Ca₃Ag₂Ge₄ (space group C2/m, No. 12) by DFT-r2SCAN -> interband imaginary permittivity ε″ at 0.5 eV 29, interband imaginary permittivity ε″ at 0.75 eV 26, interband imaginary permittivity ε″ at 1 eV 17, interband imaginary permittivity ε″ at 1.25 eV 11, interband imaginary permittivity ε″ at 1.5 eV 12, interband imaginary permittivity ε″ at 2 eV 11
CrCoP2 (space group Pmn21) by DFT-r2SCAN -> shortest Cr–P distance 2.25 Å, shortest Co–P distance 2.29 Å
CaAl2Br8 (space group C2/c) by r2SCAN+rVV10 -> volume per atom 32.3 Å³/atom
SrNi₂Rh (space group R3m, No. 160) by DFT-r2SCAN -> g(EF) 0.87 per eV per atom